Calculated properties

Within r2SCAN+SOC, the point defect Te_{S} in a sheet of InGeS3 (16.7% Te doping) (remark: doubtful) is found to have an electron affinity of 4.56 eV.

The (110) surface plane of Ni3Rb2S4 (#69) (slab thickness = 5.0 Å) was studied in r2SCAN meta-GGA, where its electron affinity equals 2.90 eV.

Within AM05, the (110) surface plane of chalcopyrite zinc tin nitride (slab thickness = 10.0 Å) is found to have an electron affinity of 4.62 eV.

S substituting for Br in a sheet of RhBr3 (1 in 24) was studied in HSE06 hybrid DFT (remark: doubtful), where its electron affinity equals 5.19 eV.